When the etch step (*O)2SiF2 + NF3(g) → (*O)SiF3 + *ONF2 (NF3 breaking the Si-O back bond) on amorphous SiO2 slab carrying 4.1 F atoms per nm² of surface (reacting Si: initial d(Si-F) = 1.56, 1.58 Å, d(Si-O) = 1.60, 1.61 Å, 1.61 Å bond broken, 1.45 nm² supercell) is calculated with r²SCAN+rVV10 (remark: one patch of a glass that a learned potential made; one site of one small amorphous model; the surface is metastable, as it has a lower form), the length of the new Si-F bond in the product is 1.57 Å and the length of the new O-N bond in the product is 1.40 Å. When the etch step (*Si)SiF3 + F2(g) → *SiF + SiF4(g) (F2 breaking the last Si-Si back bond; once the site has reacted with 2 HF) on H/Si(110) at a coverage of one H on every top-layer Si atom (periodic slab with a lateral area of 1.25 nm²) is calculated with r²SCAN+rVV10 (remark: may include the relief of strain in an etched pit), the length of the new Si-F bond in the product is 1.63 Å. When the etch step (*N)2(*NH)Si(NH2) + HF(g) → (*N)(*NH)SiF(NH2) + *NH (HF breaking the Si-N back bond (to *N), with a neighbouring group of the surface as the proton's relay) on amorphous Si3N4 with NH2 and NH surface densities of 4.3 and 4.3 nm⁻² (reacting Si initially has N nearest neighbors at 1.71, 1.71, 1.81 and 1.85 Å and loses its bond to the one at 1.85 Å, 1.16 nm² cell) is calculated with r²SCAN+rVV10 (remark: its edge-sharing tetrahedra may be unusually reactive; one patch of a glass that a learned potential made; one site of one small amorphous model; the surface is metastable, as it has a lower form), the length of the new Si-F bond in the product is 1.62 Å, the length of the new N-H bond in the product (shorter of two) is 1.01 Å and the length of the new N-H bond in the product (longer of two) is 1.01 Å.